compound  space group  method  remark  effective mass of electrons [m_0]
scandium aluminate  Pmc2₁  r²SCAN+rVV10  -  1.50
Ba2TaNbO7  Cm  DFT (PBEsol)  -  0.55
scandium arsenate  P2₁/c  WC  -  0.50
Ga₅AsSb₄  I4̄m2  DFT (r2SCAN)  -  0.02
indium hafnium oxide (In₄HfO₈)  C2/m  DFT (r2SCAN)  -  0.29
Ga₅BP₆  Pmm2  r²SCAN+D3(BJ)-ATM  -  0.49
Be2Cd2STe3  Pmm2  DFT (PBEsol)  -  0.16
indium aluminum gallium selenide (In₂AlGaSe₆)  P1  DFT (PBEsol)  -  0.13
GaPSSe₃  P1  DFT (r2SCAN)  -  0.79
Zr2TiS3H3Br3  Cm  rVV10  -  1.44
GaAl2InAs2PSb  Pm  hybrid DFT (HSE06)  -  0.09
BaTa2S6  P-31m  HSE12s  -  0.85
CdZnSr₂O₂S₂  Cm  r²SCAN+D3(BJ)  -  0.29
indium gallium aluminum antimonide (InGaAl₂Sb₄)  P4̄m2  PBEsol+D3  doubtful  0.11
ZnMgGeO₄  Imma  r²SCAN+D3(BJ)-ATM  -  0.30
Mg5CdZn2O8  P4/mmm  DFT (PBEsol)  -  0.29